r²SCAN+rVV10 gives C2/m CuNbO3(110) on P-4m2 HgCdTe2(001) [zincblende (100)] a work of interfacial separation of 0.53 J/m², a shortest interfacial contact distance of 2.59 Å and an interface dipole of 0.64 eV.
r²SCAN with hybrid band edges predicts that amorphous Nb0.9Hf0.1O2.45 on 4H-SiC (remark: a learned potential made the glass) has a valence-edge offset (barrier for holes from 4H-SiC into Nb₀.₉Hf₀.₁O₂.₄₅) of 2.574 eV.
r²SCAN+rVV10 gives I4/mmm Bi2O2Se(101) on Pmn21 AgCu2PS4(010) a work of interfacial separation of 0.43 J/m², a shortest interfacial contact distance of 2.04 Å and an interface dipole of -0.90 eV.
dielectric-dependent PBE0 predicts that a-Y₀.₈Ga₀.₂O₁.₅ in contact with monolayer MoS₂ (remark: a learned potential made the glass; this method failed its lab check) has a calculated band gap of the dielectric of 5.534 eV.
r²SCAN+rVV10 with HSE06 band edges gives a triclinic HfZrO₄ (001) [baddeleyite (001)]/zinc-blende BN (100) junction a ΔEv (HfZrO₄ relative to BN) of -1.55 eV and a ΔEc (HfZrO₄ relative to BN) of -1.97 eV.
r²SCAN with HSE06 band edges predicts that YPt3 on AlGaAs2(110) (remark: this method failed its lab check) has an n-type Schottky barrier of 1.04 eV and a p-type Schottky barrier of 0.69 eV.
r2SCAN gives a film of Zn₃Y on a-SiO₂ (remark: a learned potential made the glass) a WF_eff of 3.570 eV and a vacuum work function of the separated metal slab of 3.127 eV.
r²SCAN+rVV10 with HSE06 band edges predicts that a pyrochlore-type La₂Zr₂O₇ (110)/cubic CdSe (110) junction has a ΔEv (La₂Zr₂O₇ relative to CdSe) of -1.45 eV and a ΔEc (La₂Zr₂O₇ relative to CdSe) of 2.71 eV.
r²SCAN with HSE06 band edges gives VIr₃/BeTe (001) (remark: this method failed its lab check) an n-type Schottky barrier of 1.94 eV and a p-type Schottky barrier of 0.47 eV.
r²SCAN+rVV10 gives the Os (0001)/TaN-terminated Ta₂N (112̄1) interface a work of separation (WoS) of 5.16 J/m², a work of adhesion (limited to the metal's work of cohesion) of 5.16 J/m², a contact angle of 65 ° and a metal–substrate distance of 2.18 Å.
HSE06 + SOC gives In0.0625Al0.9375As0.5P0.5/Ge on Ge(110) (remark: this method failed a lab check: barrier for electrons) a ΔEc (Ge relative to In₀.₀₆₂₅Al₀.₉₃₇₅As₀.₅P₀.₅) of 0.072 eV.
r²SCAN with HSE06 band edges predicts that MgPd/AlGaN₂ (0001) (remark: this method failed its lab check) has an n-type Schottky barrier of 1.82 eV and a p-type Schottky barrier of 2.37 eV.